[r²SCAN ΔSCF on r²SCAN+rVV10 geometries] bare TiN(100), Si atom (bonded to N and 3 C) of intact adsorbed trimethyl(pyrrolidino)silane, coverage 0.86 per nm² (remark: not checked against measurements): initial-state part of the Si 2p3/2 shift (relative to Si bonded to N and 3 C in gaseous SiMe3(NC4H8), after adding the adsorbate-free surface's work function) = 1.14 eV
[DFT (r2SCAN)] wurtzite ZnO with 8.33% Ca on the cation sublattice, film orientation (0001), +3% biaxial strain, Zn44Ca4O48 simulation cell, one quasi-random structure (remark: not checked against measurements): kt² = 21.6 %
[ωB97M-V without VV10//ωB97X-D3(BJ)] gaseous Zn(NCO)2, name: bis(isocyanato)zinc: μ_tot = 0.58 D
[PBE0-D3(BJ)//ωB97X-D3(BJ)] gas-phase ion-pair formation e⁻ + AuMe(CO) → AuMe⁻ + CO⁺ + e⁻ (remark: not checked against measurements): thermodynamic threshold (T = 0 K) = 14.95 eV
[DFT (r2SCAN)] amorphous indium gallium zinc oxide (In:Ga:Zn = 1:2:1 in atomic ratio) with interstitial hydrogen, charge: -1, species: hydroxyl, metal neighbors of O: Ga 1.87 Å, Zn 2.28 Å, In 2.41 Å, H to next O: 2.03 Å (remark: a learned potential made the glass; this method's wavenumbers just missed their lab check): calculated harmonic O-H stretch frequency = 3587 cm-1, r(O–H) = 0.973 angstrom, Bader charge of the hydrogen atom = 0.58 e
[scalar-relativistic r²SCAN] an isolated pair of neutral Al and Ni atoms, lowest electronic state found, the interaction energy over the bare nuclei's repulsion (remark: not checked against measurements): screening function φ(1.1 Å) = 0.00647, screening function φ(1.2 Å) = 0.00424, screening function φ(1.3 Å) = 0.00271, screening function φ(1.4 Å) = 0.00162, screening function φ(1.5 Å) = 0.000831, screening function φ(1.6 Å) = 0.000253
[r²SCAN+rVV10] Ru(0001) with a quarter monolayer of atomic oxygen adsorbed at hcp hollows in a (2×2) arrangement, surface Ru atom (bonded to H, O and 9 Ru; 1.1 Å below the adsorbate-free surface's top heavy atom; one of 2 alike) beside reacted BH3 (split into BH2 (on O and Ru) and H (on Ru)), adsorbate coverage of 0.99 per nm² (remark: other products may be lower): r(Ru-H) = 1.85 angstrom, r(Ru-O) = 2.01 angstrom, minimum Ru–Ru bond length = 2.58 angstrom, longest Ru–Ru bond length = 2.83 angstrom
[r²SCAN+rVV10] α-cristobalite SiO2(101) surface with 4.9 single silanol groups/nm², reaction O-H* + TiF4 → O-TiF3* + HF (first ligand exchange), calculated in a cell of 1.63 square nanometers (remark: charges from the smooth valence density): net charge on the reacting Ti atom from Bader analysis of the transition state = 2.46 e, net charge on the reacting F atom from Bader analysis of the transition state = -0.71 e
[LC-ωPBE-D3(BJ)/SMD//B3LYP-D4] In–P hydrolysis (cluster: In(OH)2(H2O)-PH2, model for: InP, reagent and solvent: water), microsolvated by 3 additional waters, hydrolysis in pure water (remark: this method missed its lab check; the change with temperature is unreliable; rough, as its top isn't a saddle; the metal has fewer neighbors than in many solids, so may react far more easily than its film; the metal may hold too few waters; ωB97M-V's barriers on metals are below measured ones): log10 of the Eyring rate constant per bond (s⁻¹) in pure water at 80 °C = -2.5, log10 of the Eyring rate constant per bond (s⁻¹) in pure water at 160 °C = -1.0
[transition-state theory on r²SCAN+rVV10] clean molybdenum (110) surface, reaction SiH2(NEt2)2 → SiH(NEt2)2* + H* (SiH2(NEt2)2 = bis(diethylamino)silane) at a full inhibitor layer of butanethiol (bound by BuSH → C4H9S* + ½ H2; 5.9 per nm²), less one molecule per cell,, in-plane cell area 1.54 nm², pressure of the gas 10 Pa (remark: not checked against measurements; from a constrained structure, not a true saddle; with estimated vibrations): log10 of the prefactor of the reaction from the adsorbed state in s⁻¹ at 250 °C = 11.7, log10 of the rate constant from the adsorbed state in s⁻¹ at 250 °C = -36.6
[DFT (PBEsol)] ZrO2:Ba (Pca2₁, 3.12% cation-site substitution, 1.56% of O sites vacant for charge balance), epitaxially strained to the (001) plane of the polar phase at 0% biaxial strain, in its own lowest-energy orientation, single Zr31BaO63 SQS (remark: not checked against measurements): calculated band gap (counting any defect levels) = 3.70 eV
[DFT (PBEsol)] corundum (alumina), Ag(i) diffusion, path: the lowest for long-range travel within one plane, charge +1 (remark: not checked against measurements): migration energy = 1.19 eV
[DD-PBE0] oxygen vacancy in amorphous indium–gallium–zinc oxide (In:Ga:Zn atomic ratio 2:3:1), 174-atom cell, configuration 2, Fermi energy at the conduction band edge, ½O2 reference (remark: a learned potential made the glass; not checked against measurements): defect formation energy at the lowest-energy site, q = +2 = 2.65 eV, defect formation energy at the lowest-energy site, q = 0 = 2.30 eV
[transition-state theory on RPBE with PBEsol's prefactor] isolated Pt adatom on 1 ML pseudomorphic Ag/Pt(111) (remark: not checked against measurements; the added element's arrangement is assumed; only a scale, as the barrier is under 3 kT): k_hop per path along the easiest direction (T = 25 °C) = 1.6e+11 s⁻¹, k_hop per path along the easiest direction (T = 100 °C) = 2.6e+11 s⁻¹, k_hop per path along the easiest direction (T = 250 °C) = 4.5e+11 s⁻¹, k_hop per path along the easiest direction (T = 400 °C) = 6e+11 s⁻¹
[HSE06 on r²SCAN geometries] GaAs (F-43m), interstitial H at the Ga core of the 30° Shockley partial, Burgers vector 1/6⟨112⟩, line along ⟨110⟩, glide plane (111), core structure: glide set, with its core atoms paired along the line, one defect per 16.0 Å of line (remark: the same calculation in r2SCAN missed its lab check in Si; includes the potential of a charged line, which depends on the cell): defect–dislocation binding energy for q = +1, positive for attraction = 1.59 eV
[scalar-relativistic LDA] pair of neutral Ag and Sb atoms in vacuum, lowest electronic state found, relative to the separated-atom limit (remark: not checked against measurements): interaction energy at a separation of 2.4 Å = -2.325 eV
[r²SCAN+rVV10//rev-vdW-DF2] reaction 8/3 Ti(CH3)Cl3(g) + 10/3 Al(CH3)3(g) → TiAl2(s) + 5/3 TiCl4(g) + 4/3 Al(CH3)2Cl(g) + 10 CH3(g) (remark: this method missed its lab check, putting depositions too far uphill): electronic energy change of the reaction, ΔE = 15.05 eV, Gibbs free energy of reaction at 200 °C and 1 bar partial pressure of each gas = 9.98 eV, Gibbs free energy of reaction at 300 °C and 1 bar partial pressure of each gas = 9.08 eV, Gibbs free energy of reaction at 400 °C and 1 bar partial pressure of each gas = 8.20 eV
[ωB97M-V] the gas-phase reaction BiH2(vinyl) → BiH3 + C2H2: modulus of the imaginary harmonic frequency of the transition structure = 1164 cm-1, d(C-H) of the breaking bond in the transition state = 1.382 angstrom, d(Bi-C) of the breaking bond in the transition state = 2.898 angstrom, r‡(Bi···H), forming = 2.009 angstrom
[hybrid DFT (HSE06)] SrIn intermetallic (Fdd2), DFT-r2SCAN optimised structure, c0 < a0 < b0 (remark: its Fermi surface is small, so slight doping could change this greatly): ballistic conductance per unit area across the (111) plane = 0.0454 ×10¹⁵ S/m²
[LAK + defect scattering theory] MoSi2 (molybdenum disilicide) (I4/mmm), point defect Ru(Mo) (remark: not checked against measurements; only the initial slope, as a whole at.% may add far less; may not be converged with the cell's size): isotropic average of the dilute-limit defect resistivity per at.% = 141 μΩ cm per at.%
[rev-vdW-DF2] AlMe2Cl adsorbed on bare Ta(110), coverage 0.81 per nm², reacted: split into AlC2H5 (on Ta), H (on Ta) and Cl (on Ta), 1 Al-Cl and 1 C-H bonds opened (remark: the same calculation in r2SCAN+rVV10 missed its lab check; counts from the monomer, though the vapour can be largely dimers; other products may be lower): reactive adsorption energy from the gas (negative if exothermic) = -3.50 eV
[HSE06 + Boltzmann transport with a constant relaxation time] LuPb3 intermetallic (Pm-3m), geometry optimized at the r²SCAN level (remark: the same calculation in r2SCAN missed its lab check on Hall coefficients for a constant mean free path): ordinary Hall coefficient for ωcτ ≪ 1 at 295 K (RH < 0 for electrons) = 1.06 ×10⁻¹⁰ m³/C
[HSE06 on r²SCAN+rVV10 geometries] (010)-oriented 180° domain boundary in polar orthorhombic ZrO2, space group Pca2_1, with the tetragonal pattern reversed and the polar layers shifted by half a cell, strained across the polar axis by -3% along a and 0% along b (remark: not checked against measurements): γDW = 321.2 mJ/m²
[r²SCAN on r²SCAN+rVV10 geometries] freestanding HfO2 membrane with (-101) faces and 8 cation layers, derived from the monoclinic P21/c polymorph, after adsorption of 1 H2O per 35 Å² on each of the two surfaces (remark: not checked against measurements): formation energy relative to monoclinic P21/c bulk and gas-phase H2O at 0 K = 197.6 meV per cation
[DFT (PBEsol)] aluminum impurity at a Σ13 (320)/[001] symmetric tilt grain boundary in face-centered cubic copper, with 1.45 solute atoms per square nanometre (remark: the same calculation in r2SCAN missed its lab check): ΔE_seg of the lowest-energy segregation site vs. the most stable bulk Cu site (negative = favourable) = -0.24 eV
[scalar-relativistic PBE0] an isolated pair of neutral Li and Re atoms, lowest electronic state found, spin-unrestricted (remark: unlike r2SCAN's): net number of unpaired electrons at 0.3 Å = 2, net number of unpaired electrons at 0.35 Å = 2, net number of unpaired electrons at 0.4 Å = 2, net number of unpaired electrons at 0.45 Å = 2, net number of unpaired electrons at 0.7 Å = 2, net number of unpaired electrons at 0.8 Å = 2
[DFT (r2SCAN)] a-InGaZnO4 at a low density of 5.53 g/cm³, Zn atom (bonded to 4 O; 3.61 Å from the defect) at an O vacancy (charge +2; the missing O was bonded to 2 In and 1 Ga; nearest metals In at 2.1 Å, In at 2.5 Å, Ga at 2.6 Å, Ga at 3.2 Å and Zn at 3.6 Å) (remark: such values missed their lab check; a learned potential made the glass; includes a lasting rearrangement of the glass): ⁶⁷Zn quadrupole coupling C_Q (eQV_zz/h) = -12.7 MHz, asymmetry parameter of the nuclear quadrupole interaction = 0.62
[rev-vdW-DF2] reaction Rh(acac)(CO)2* → Rh(CO)2* + acac* on Rh(111) precovered with 23.5 B per nm², 1.57 nm² cell, acac: acetylacetonate (remark: the layer has a lower arrangement that the search missed; the saddle has no imaginary mode on a rigid slab; the surface itself rearranges; the search may have missed a lower arrangement of the layer): Rh–O distance in the transition state, breaking bond = 2.29 angstrom, q_ads(TS), net Bader charge = -2.73 e, zero-point energy correction to the forward activation energy = -0.03 eV
[DFT (PBEsol)] LaRh (Cmcm), r2SCAN structure, axes a < c < b: ρλ along the a axis at constant λ = 26.3 ×10⁻¹⁶ Ω m², product of bulk resistivity and electron mean free path for current along b, with constant mean free path = 37.0 ×10⁻¹⁶ Ω m², ρ₀λ product along c (constant mean free path approximation) = 20.4 ×10⁻¹⁶ Ω m², ρλ product (constant mean free path, from the direction-averaged conductivity) = 26.3 ×10⁻¹⁶ Ω m²
[HSE06 on r²SCAN geometries] a-In-Zn-O (cation ratio In:Zn = 1:5), O atom (bonded to 2 In and 2 Zn; 3.45 Å from the defect) at interstitial H (charge +1; as a hydroxyl; nearest metals Zn at 2.5 Å, Zn at 2.5 Å, Zn at 2.6 Å, Zn at 2.7 Å and Zn at 2.8 Å) (remark: such values missed their lab check; a learned potential made the glass; includes a lasting rearrangement of the glass): ¹⁷O quadrupole coupling C_Q (eQV_zz/h) = 3.36 MHz
[DFT (r2SCAN)] a-InGaZnO (In:Ga:Zn = 2:1:1), O atom (bonded to 1 In, 1 Ga and 1 Zn; 2.82 Å from the defect) at interstitial H (charge +1; as a hydroxyl; nearest metals In at 2.6 Å, In at 2.8 Å, In at 2.8 Å, In at 3.0 Å and Ga at 3.1 Å) (remark: not checked against measurements; a learned potential made the glass; without the cell's charged background, about 0.2 eV higher per unit of positive charge; with the core hole its sign may differ): O 1s binding energy shift in the initial-state approximation, relative to the O mean in the pristine film = 0.42 eV, initial-state contribution to the O 1s binding energy shift, referenced to the same atom with no defect present = 0.03 eV
[ωB97X-D3(BJ)] protolytic elimination of H2 from SiH2I2 + HI to form SiHI3 in the gas phase: reacting Si-H bond length in reactant 1 = 1.48 angstrom, Mayer's bond order for the reacting silicon-hydrogen bond in the first-listed reactant = 0.94, Si partial charge in the first reactant (Hirshfeld scheme) = 0.24 e, r(H-I) for the reacting bond of reactant 2 = 1.61 angstrom, Mayer's bond order for the reacting hydrogen-iodine bond in the second-listed reactant = 0.99